Calculated properties

- ZrTi5Ga2O2 [Amm2]: MACE-MPA-0 (machine-learned potential) cell volume per atom 14.2 Å³/atom
- La4CoBi2 [I4/mmm]: SevenNet-l3i5 (machine-learned potential) bulk modulus 51 GPa
- CoB [I41/amd], +1% biaxial strain in the (001) plane: mBEEF D(E) averaged from about 0.2 eV below to about 0.2 eV above E$_{F}$ 0.573 states/eV per atom
- RbTlF$_{2}$ [#38]: r2SCAN meta-GGA heat of formation -2.35 eV/atom
- AgHgInTe$_{3}$ [#8]: PBE0-1/3 theoretical band gap E$_{g}$ 1.40 eV
- AgZnInSe3 [Cm]: MACE-MPA-0+D3(BJ) (machine-learned potential) lowest zone-center optical phonon frequency (negative if imaginary) 28.01 cm⁻¹
- C$_{10}$H$_{8}$P$_{3}$O$_{6}$V [#5]: DFT-LDA (remark: doubtful) m$_{h}$* (harmonic average over directions) 3.963 mₑ
- arsenic(V) chloride [#12]: HSE06+D3 shortest center-to-vertex distance in the As coordination polyhedron 2.080 angstrom, maximum first-shell bond length around arsenic 2.260 angstrom